DFT results

Within HSE06-D3(BJ)//r2SCAN+rVV10, (cyclopentadienyl)tris(dimethylamido)hafnium adsorbed on a full inhibitor layer of benzotriazole (bound by benzotriazole + OH* → C6H4N3* + H2O; 4.2 per nm²), less one molecule per cell, on a-HfO2 with an OH site density of 6.7 sites/nm² (1.19 nm² supercell) (remark: not checked against measurements; one patch of a glass that a learned potential made) is found to have a ΔE_ads for the molecularly adsorbed state (negative = stable) of -0.89 eV.
Within r2SCAN+rVV10, the reaction Hf(NEtMe)4 → Hf(NEtMe)3* + NEtMe* (opening one of the surface's Si-O bonds; Hf(NEtMe)4 = tetrakis(ethylmethylamido)hafnium) on a-SiO2 with a Si-CH3 coverage of 4.1 nm⁻² (1.45 nm² supercell) (remark: not checked against measurements; may include the release of crowding strain; one patch of a glass that a learned potential made; the slab may have a lower form) is found to have a reaction energy before product desorption, relative to the separated reactants, with the surface annealed of -0.50 eV.
The reaction Ru(tmm)(CO)3 → Ru(tmm)(CO)2* + CO* (Ru(tmm)(CO)3 = tricarbonyl(trimethylenemethane)ruthenium) at a full inhibitor layer of dichlorodimethylsilane (bound by SiMe2Cl2 → SiC2H6Cl* + Cl*; 1.7 per nm²), less one molecule per cell, on bare TiN(100) (1.78 nm² cell) was studied in r2SCAN+rVV10 (remark: not checked against measurements; from a constrained structure, not a true saddle; its electronic state is in doubt), where its activation energy from the adsorbed state equals 0.93 eV.